Calculated properties

## Sr3HfMn2O9 (space group P-3m1)
PBEsol results
largest atomic spin magnetic moment: 2.537 μ_B

## Cd4HgSe2Te3 (space group R3m), +2.4% [11-20] uniaxial strain
HSE06 results
volume: 33.0 Å³/atom

## FePd8Cu2 (space group C2/m)
HISS results
calculated band gap: 0.00 eV

## GdGa2Sb (space group P4/mmm)
SevenNet-l3i5 (machine-learned potential) results
lowest Γ-point phonon frequency excluding acoustic modes (imaginary reported as negative): 50.48 cm-1